Computed values

compound & symmetry & functional & energy of formation [eV/atom] \\
\hline
Cu$_2$HfTe$_2$Se & No. 12 & r2SCAN & -0.65 \\
RbKFe$_2$Br$_8$ (rubidium potassium iron bromide) & No. 2 & r2SCAN+U+rVV10 & -1.11 \\
Hf$_4$GeC$_2$P & No. 187 & r2SCAN & -1.06 \\
Ca$_2$La$_2$CuTi$_3$O$_{12}$ & No. 123 & r2SCAN+U & -3.23 \\
RbPaVO5 & C2/c & r2SCAN & -3.04 \\
RaSrTa$_2$O$_7$ (radium strontium tantalum oxide) & No. 71 & r2SCAN & -3.30 \\
Au$_2$HfTe$_3$ (gold hafnium telluride) & No. 11 & r2SCAN+rVV10 & -0.45 \\
Cs$_2$ScF$_5$ (cesium scandium fluoride) & No. 123 & r2SCAN & -3.68 \\
Ti3C2Bi & P63/mmc & r2SCAN & -0.73 \\
Cr-Zn-Al compound CrZnAl$_2$ & No. 119 & r2SCAN & -0.10 \\
Li$_2$Ca$_2$Ta$_3$O$_{10}$ (lithium calcium tantalum oxide) & No. 139 & r2SCAN & -3.04 \\
Zn-Ga-Al compound Zn$_3$Ga$_4$Al & No. 166 & r2SCAN & 0.18 \\